First-principles data

Compound	Space group	Theory	Electron effective mass me* at 9° to [11̄1̄] [m0]	Effective electron mass at 21° to the c direction [m0]	Electron effective mass me* at 21° to [110] [m0]
triclinic BaBr₄	P1̄, triclinic	r2SCAN+rVV10	0.95	13	23